First-principles data

1. S3 Se1 Zn4 [P-43m, no. 215]: r²SCAN largest thickness-shear coupling k² 0.2 %, maximum effective transverse piezoelectric coefficient e31,f 0.09 C m⁻², largest energy harvesting figure of merit e31,f²/ε 0.1 GPa
2. Al1 O5 Sc1 Sr2 [Ima2, no. 46], 600 K: r²SCAN frequency at which the normalised accumulated lattice thermal conductivity reaches 50% 93 cm⁻¹, frequency at which the normalised accumulated lattice thermal conductivity reaches 90% 492 cm⁻¹
3. Fe1 O8 P2 Ti1 [P21/m, no. 11]: r²SCAN+U and HSE06 low-frequency dielectric constant 10
4. Ba1 Ca1 Mg1 Sb2 [Cmc21, no. 36]: r²SCAN+rVV10 and r²SCAN wavenumber of the most intense infrared band 171 cm⁻¹, IR intensity of the most intense mode 339 km/mol, total infrared absorption intensity 1299 km/mol, highest polar longitudinal optical phonon frequency 272 cm⁻¹
5. Cu1 Ge4 Ho2 O12 [P-1, no. 2]: r²SCAN nearest-neighbour Ge–O distance 1.73 Å, nearest-neighbour Cu–O distance 1.95 Å, nearest-neighbour Ho–O distance 2.23 Å
6. Ag2MgSnS4 [I-4]: r²SCAN + SOC (remark: The undoped crystal's own electrons and holes change the coefficient by 10 μV/K or more up to 10¹⁸ per cm³ at 900 K, and the second set's often at heavier doping and lower temperature too. Those values hang on the gap, and on giving electrons and holes the same relaxation time. r2SCAN usually makes a gap too narrow. HSE06 gives these bands a gap of 1.94 eV) electrical conductivity per relaxation time σ/τ of the undoped material at 900 K 0.0033 ×10¹⁸ per Ω m s
7. Ge2 S3 [Pnma, no. 62], holes: HSE06 + SOC 300 K Seebeck coefficient when doped to 1e+18 carriers per cubic centimeter 507 μV K⁻¹, 300 K Seebeck coefficient when doped to 1e+19 carriers per cubic centimeter 312 μV K⁻¹, 300 K Seebeck coefficient when doped to 1e+20 carriers per cubic centimeter 136 μV K⁻¹, 300 K Seebeck coefficient when doped to 1e+21 carriers per cubic centimeter 33 μV K⁻¹
8. FeGa2Se4 [P-42m]: r²SCAN and PBEsol+U (remark: signs depend on the cell's orientation) piezoelectric matrix element d14 (strain-charge form) 0.6 pC/N, piezoelectric matrix element d36 (strain-charge form) -2.5 pC/N
9. Fe1 K3 O3 [C2/m, no. 12], 300 K: r²SCAN+U κL along a in a single 100 nm grain 1.5 W/(m·K), phonon thermal conductivity in the b direction inside one 100 nm grain 0.93 W/(m·K), κL ∥ c (within one 100 nm grain) 1.1 W/(m·K)
10. Y2Si3O3N4 melilite, 600 K: r²SCAN median mean free path (MFP) of heat-conducting phonons 8.8 nm, median speed of heat-carrying phonons 4.1 km/s, κ-weighted median phonon relaxation time 2.4 ps
11. In2 Mg1 N2 [R-3m, no. 166]: r²SCAN energy above the hull (EAH) 12 meV per atom, crystal binding energy relative to isolated atoms 3.57 eV atom⁻¹, crystallographic density Dx 6.43 g/cm3
12. Ag1 Se1 Sr1 Te2 Y1 [Cmcm, no. 63], holes: HSE06 + SOC 300 K Seebeck coefficient when doped to 1e+18 carriers per cubic centimeter 411 μV K⁻¹, 300 K Seebeck coefficient when doped to 1e+19 carriers per cubic centimeter 228 μV K⁻¹, 300 K Seebeck coefficient when doped to 1e+20 carriers per cubic centimeter 101 μV K⁻¹, 300 K Seebeck coefficient when doped to 1e+21 carriers per cubic centimeter 25 μV K⁻¹